A Ga atom (bonded to 5 O at 1.85 to 2.15 Å) in amorphous In-Ga-Zn oxide (In:Ga:Zn = 1:4:1) (defect-free, quenched sample 5) was studied in r2SCAN meta-GGA (remark: such values missed their lab check; a learned potential made the glass), where its NQCC C_Q for Ga-71 equals 13.2 MHz and its asymmetry parameter η of the electric field gradient tensor equals 0.86.
The Ta interstitial in alpha-Al2O3 (charge 0, spin 1/2, about C1 symmetry, nucleus: O with 3 Al at 1.81 to 1.93 Å and 1 Ta at 2.18 Å, 2.18 Å from the atom with the most spin) was studied in PBEsol on HSE06 geometries, where its ¹⁷O isotropic hyperfine coupling constant equals 0.33 MHz, its electron–nuclear dipolar coupling constant T for ¹⁷O (A∥ = A_iso + 2T) equals -5.27 MHz and its N↑ − N↓ in the atom's Voronoi cell equals 0.055 electrons.
A surface Hf atom (bonded to 4 O and 2 F, and to F of the adsorbate; 3.2 Å below the adsorbate-free surface's top heavy atom) beside intact adsorbed SiF4 on amorphous HfO2 with 6.7 F per nm² (coverage 0.84 per nm²) was studied in HSE06 ΔSCF on r2SCAN+rVV10 geometries (remark: its lab check passed, but had no case like this; one small patch, and a learned potential made the glass; the surface is metastable, as it has a lower form; a bond of the surface opens; less sure for a transition metal in a compound), where its Hf 4f7/2 relative binding energy (substrate line set to zero) equals 1.05 eV.
Bi on Ge's site next to a vacancy of Ge in diamond-cubic Ge in Fd-3m (at the measured lattice, charge -2, spin 1/2, about Cs symmetry, nucleus: Ge with 3 Ge at 2.44 to 2.45 Å and 1 Bi at 2.73 Å, 4.62 Å from the atom with the most spin, mean of 2 alike) was studied in r2SCAN on HSE06 geometries (remark: probably depends on the cell's size; sensitive to the k-mesh), where its N↑ − N↓ in the atom's Voronoi cell equals 0.022 electrons.
Within r2SCAN+rVV10, a surface W atom (bonded to 10 W, and to Cl and Si of the adsorbate; 0.1 Å above the adsorbate-free surface's top heavy atom; one of 2 alike) beside the adsorbed product of the step SiCl4 → SiCl3* + Cl* on clean W(110) (adsorbed at an areal density of 0.88/nm²) (remark: the product may have lower forms) is found to have a smallest bond length d(W–W) of 2.69 Å, a maximum bond distance r_max(W–W) of 3.22 Å, a W(surface)-Cl(adsorbate) bond distance of 2.62 Å and a W(surface)-Si(adsorbate) bond distance of 3.04 Å.
Pd5 cluster adsorbed on clean ZrN(100) (best structure from the search, no reaction with the substrate) was studied in RPBE (remark: the same calculation in r2SCAN+rVV10 missed its lab check; the program warned about an electronic state), where its binding energy per atom relative to isolated adatoms (positive = bound) equals 0.46 eV, its ΔE for detaching one adatom to infinite separation on the surface equals 0.66 eV, its average binding energy per atom of the supported cluster, free-atom reference (positive = bound) equals 2.82 eV and its dissociation energy into adsorbed 3-atom and 2-atom clusters equals 0.91 eV.
an O vacancy near the amorphous SiO2/β-Ga2O3(-201) interface (d = 1.3 Å from interface 2 into a-SiO2, local coordination 2 × Si) was studied in HISS (remark: one site in one model; the same calculation in HSE06 missed its lab check), where its disproportionation energy U_eff for 2 D^q → D^(q+1) + D^(q−1), q = +1 equals -0.67 eV.
the reaction Si2H6* → 2 SiH3* on Si-terminated PtSi(011) (axes b < a < c) precovered with 17.7 Pt per nm² (slab area 1.58 × 10⁻¹⁴ cm² per cell) was studied in optB88-vdW//rev-vdW-DF2 (remark: the same calculation in rev-vdW-DF2 missed its lab check on clean surfaces' barriers; a bond is so stretched that an adsorbate may be little more than its pieces; only an estimate, as no saddle converged; a reactant or product has no intact minimum), where its transition-state energy relative to the separately adsorbed products equals 3.20 eV.